crystal  symmetry  functional  result
InAlSe3  R32  r2SCAN  calculated density 5.437 g/cm3; avg. NN distance rNN 2.599 Å; unit cell dimension a 6.684 Å; unit cell dimension c 17.94 Å; ⟨d⟩ from the Se site to its 4 NNs 2.670 Å
Cu2GaSbSe4  I-42m  r2SCAN  calculated density 5.428 g/cm3; avg. NN distance rNN 2.474 Å; unit cell dimension a 5.888 Å; unit cell dimension c 11.20 Å; ⟨d⟩ from the Sb site to its 4 NNs 2.794 Å
La4Ga4O4Se3S5  Pm  r2SCAN  calculated density 5.574 g/cm3; avg. NN distance rNN 2.177 Å; unit cell dimension a 5.896 Å; lattice parameter b 5.618 Å; unit cell dimension c 11.65 Å; ∠(a, c) of the conventional cell 90.27 degrees
HfCuZn6  P4/mmm  r2SCAN  calculated density 9.059 g/cm3; avg. NN distance rNN 2.633 Å; unit cell dimension a 4.106 Å; unit cell dimension c 6.897 Å; ⟨d⟩ from the Hf site to its 12 NNs 2.825 Å
PbB2SeS3  C2  r2SCAN  calculated density 4.763 g/cm3; avg. NN distance rNN 2.115 Å; unit cell dimension a 5.254 Å; lattice parameter b 10.40 Å; unit cell dimension c 5.718 Å; ∠(a, c) of the conventional cell 115.6 degrees
CsRbSrS2O8  R3m  r2SCAN  calculated density 4.008 g/cm3; avg. NN distance rNN 1.782 Å; unit cell dimension a 5.612 Å; ⟨d⟩ from the S site to its 4 NNs 1.485 Å
CaIrN  P42/mmc  r2SCAN  calculated density 8.519 g/cm3; avg. NN distance rNN 2.095 Å; unit cell dimension a 3.751 Å; unit cell dimension c 6.825 Å; ⟨d⟩ from the Ir site to its 2 NNs 1.875 Å
BaPb2V6O18  C2  HSE06  calculated density 4.576 g/cm3; avg. NN distance rNN 1.768 Å; unit cell dimension a 8.332 Å; lattice parameter b 12.71 Å; unit cell dimension c 7.851 Å; ∠(a, c) of the conventional cell 90.44 degrees